Simulation summary

Q: What does vdW-DF-cx give for Hf3Zn3N in Fd-3m, no. 227 (remark: doubtful: it includes the strain energy of another functional's geometry)?
A: The formation energy from the elements is -0.88 eV/atom.